Computed values

compound  case  functional  remark  result
H-terminated Si(100)-(2×1) (one H per dimer atom)  band of the N-C stretch of CH3 bonded to N (one mode per cell) at the reacting site after the step Si-H* + Hf(NEtMe)4 → Si-NEtMe* + HfH(NEtMe)3, lateral cell size 1.2 nm²  rev-vdW-DF2  the product may have lower forms  mean length of the stretching bonds 1.461 Å
β-Si3N4(0001) with NH2 and NH coverages of 6.0 and 6.0 nm⁻²  band of the N-C stretch of CH3 bonded to N (mixed with the N-C stretch of CH2 bonded to C and N; C-C stretch of CH3 bonded to C; the higher in wavenumber of 2 such; one mode per cell) at the reacting site before the step N-Hf(NH2)(NEtMe)2* + NH3 → N-Hf(NH2)2(NEtMe)* + HNEtMe (earlier: Hf(NEtMe)4 binds at N-H and loses NEtMe as HNEtMe, then NH3 replaces the grafted group's NEtMe with NH2, releasing HNEtMe), lateral cell size 1.5 nm²  GGA-PBEsol  -  mean length of the stretching bonds 1.447 Å
α-cristobalite SiO2(101) with a single-silanol density of 4.9 nm⁻²  band of the C-C stretch of CH bonded to two C and Ru (mixed with the skeletal bend at CH bonded to two C and Ru; bend of CH bonded to two C and Ru; the lower in wavenumber of 2 such; one mode per cell) at the reacting site after the step Ru(chd)(CO)3 → Ru(chd)(CO)2* + CO (chd = 1,3-cyclohexadiene), lateral cell size 1.6 nm²  GGA-PBEsol  the product may have lower forms  mean length of the stretching bonds 1.433 Å
H-terminated Ge(110) (apart from the reaction site)  band of the Ge-H stretch of GeH bonded to three Ge (2 modes per cell) beside the reacting site before the step Si2H6(g) → Si2H5* + H* (at two bonded surface atoms (bare Ge and bare Ge)), lateral cell size 1.4 nm²  r2SCAN+rVV10  -  mean length of the stretching bonds 1.547 Å; Cartesian force constant between the bond's two atoms (along the bond) 14.5 eV/Å²
hydroxylated (-111) face of monoclinic-phase HfO2 with singly coordinated OH at 2.3 nm⁻² and bridging OH at 2.3 nm⁻²  band of the C-C stretch of CH3 bonded to C (mixed with the rock of CH3 bonded to C; the lower in wavenumber of 2 such; one mode per cell) at the reacting site after the step OH* + EtSH → SEt* + H2O, lateral cell size 1.3 nm²  GGA-PBEsol  the product may have lower forms  mean length of the stretching bonds 1.515 Å
amorphous InGaZnO4 with 6.9 OH per nm²  band of the O-H stretch of weakly hydrogen-bonded OH bonded to two Zn (the lower in wavenumber of 2 such; one mode per cell) at the reacting site before the step O-MoO2Cl* + H2O → O-MoO2(OH)* + HCl (earlier: MoO2Cl2 binds at O-H and loses Cl as HCl), 1.2 nm² cell  rev-vdW-DF2  one small patch, and a learned potential made the glass  mean length of the stretching bonds 0.993 Å
clean W(110) surface  band of the C-H stretch of CH bonded to two C and three W (one mode per cell) at the reacting site after the step RuCp2 → Ru(C5H5)* + C5H5*, lateral cell size 1.1 nm²  rev-vdW-DF2  the product may have lower forms  mean length of the stretching bonds 1.116 Å
clean Mo(110) surface  band of the C-C stretch of CH2 bonded to C and Ru (mixed with the C-C stretch of CH3 bonded to C; one mode per cell) at the reacting site after the step Ru(dmbd)(CO)3 → Ru(dmbd)(CO)2* + CO* (dmbd = 2,3-dimethylbutadiene), lateral cell size 1.1 nm²  rev-vdW-DF2  the product may have lower forms  mean length of the stretching bonds 1.435 Å
surface-hydroxylated α-Al2O3(0001) with bridge-bonded OH at an areal density of 15.3 nm⁻²  band of the Al-O stretch of OH bonded to two Al (the higher in wavenumber of 2 such; one mode per cell) at the reacting site after the step O-SiMe3* + TiCl4 → O-TiCl3* + SiMe3Cl (earlier: SiMe3(NMe2) binds at O-H and loses NMe2 as HNMe2), lateral cell size 1.4 nm²  r2SCAN+rVV10  the product may have lower forms  mean length of the stretching bonds 1.799 Å; Cartesian force constant between the bond's two atoms (along the bond) 12.0 eV/Å²